Simulation summary

vdW-DF-cx gives SiSbTe3 (Cm, No. 8) (remark: doubtful: it includes the strain energy of another functional's geometry) a configurational energy relative to the ordered Cm structure containing 33% unlike pairs of 0.084 meV per atom. WC predicts that Mg3HgZn2S6 (P1) (P1 order with 47% unlike pairs) (remark: doubtful: it includes the strain energy of another functional's geometry) has a configurational energy relative to the ordered Cm structure containing 33% unlike pairs of -1.561 meV per atom.